Formula	Space group	Method	Mean separation ⟨d⟩ between copper and its 4 closest neighbors [Å]
MgCdCu2O4	Pm	PBEsol	1.987
MgCdCuO3	Cm	PBEsol	1.965